Calculations on a (100)-oriented slab of HfNb$_{2}$Si$_{2}$ (approximately 10 Å thick, indexed in the ordered unit cell, with Ti on the outermost Nb sites) with HSE06 (remark: doubtful) yield a WF of 3.95 eV.